Calculated properties

Within hybrid DFT (HSE06), Ni on Zr's site in monoclinic ZrO2 in P21/c (charge +1, spin 1/2, about C1 symmetry, nucleus: Zr with 7 O at 2.04 to 2.42 Å, 2.42 Å from the atom with the most spin) (remark: a lower, rearranged state exists) is found to have a N↑ − N↓ in the atom's Voronoi cell of -0.009 electrons, an integrated s spin density inside the atomic PAW sphere of -0.001 electrons, a net p-electron spin within the atom's projector augmented-wave sphere of -0.001 electrons and a d-orbital spin population in the atom's PAW sphere of -0.006 electrons. A substitutional Zn impurity at the Y site (Zn_{Y}) in bixbyite yttrium oxide (charge -2, spin 1/2, on the Y site with 6 O at a mean 2.28 Å, about C1 symmetry, nucleus: Y with 6 O at 2.25 to 2.36 Å, 3.15 Å from the atom with the most spin) was studied in r2SCAN on HSE06 geometries (remark: this charge is never the stable one), where its N↑ − N↓ in the atom's Voronoi cell equals 0.070 electrons. Au at a substitutional site neighboring a Fe interstitial (Au_{Si}–Fe_{i}) in Si (silicon) (charge +1, spin 1, about Cs symmetry, nucleus: Si with 3 Si at 2.36 to 2.38 Å, 1 Au at 2.49 Å and 1 Fe at 2.57 Å, 2.57 Å from the atom with the most spin, mean of 2 alike) was studied in DD-PBE0 on HSE06 geometries (remark: may be spin-contaminated), where its N↑ − N↓ in the atom's Voronoi cell equals -0.037 electrons. Within hybrid DFT (HSE06), Hf on Al's site next to Zr on Al's site in wurtzite AlN in P63mc (charge 0, spin 1, about Cs symmetry, nucleus: Hf with 5 N at 2.05 to 2.88 Å, part of the defect, 2.84 Å from the atom with the most spin) (remark: the ground state is unsure) is found to have a N↑ − N↓ in the atom's Voronoi cell of 0.477 electrons, an integrated s spin density inside the atomic PAW sphere of 0.003 electrons, a net p-electron spin within the atom's projector augmented-wave sphere of 0.016 electrons and a d-orbital spin population in the atom's PAW sphere of 0.314 electrons.